V3Ru5CuGe [No. 160] by r²SCAN -> E_f -0.34 eV atom⁻¹
YWO4 [No. 65] by r²SCAN+U -> mass density 7.13 g/cc, energy relative to competing phases 74 meV per atom
RbBiSb [No. 12] by HSE -> computed energy gap 0.46 eV
Ag3Au3Nb2Te8 [No. 160], (10-11) face by r²SCAN+rVV10 (remark: may be polar) -> specific surface energy 0.58 J m⁻²
KMn2FeO6 [No. 63] by r²SCAN+U -> computed energy gap 2.04 eV
Cs2NaCdBiTe [No. 26] by r²SCAN+rVV10 -> net magnetic moment μ 0.00 μ_B/atom
KGa5SnP6 [No. 160], (0001) face by r²SCAN (remark: may be polar) -> specific surface energy 0.61 J m⁻²
Ba2LaLuGa2O8 [No. 4], (100) face by r²SCAN -> specific surface energy 0.98 J m⁻²